At the hybrid DFT (HSE06) level, Ruddlesden-Popper Ba2SnO4 [I4/mmm] (+1.6% biaxial strain in the (001) plane) shows a computed direct gap E_g,dir of 4.609 eV.
At the hybrid DFT (HSE06) level, ordered Hf0.5Ti0.5GeO4 [I-4] shows a computed direct gap E_g,dir of 4.363 eV.
At the HSE06+D3(BJ) level, r-BS [R-3m] shows a computed direct gap E_g,dir of 4.267 eV.
At the HISS+SOC level, BeCd2Te3 [Cc] shows a computed direct gap E_g,dir of 2.292 eV.
According to hybrid DFT (HSE06), Pt3Zr3Ge2C [I-4m2] has a computed direct gap E_g,dir of 0.934 eV and a m_h* (harmonic average over directions) of 0.324 m_e.
According to hybrid DFT (HSE06), LaInRb2I6 [R3] (at 1 GPa) has a computed direct gap E_g,dir of 3.219 eV.
According to DFT (PBEsol), LuFr3F6 [I4/m] has a computed direct gap E_g,dir of 4.757 eV.
At the evGW0@r2SCAN level, ordered Ca2MgSb0.5As0.5Bi [Cm] shows a computed direct gap E_g,dir of 1.485 eV.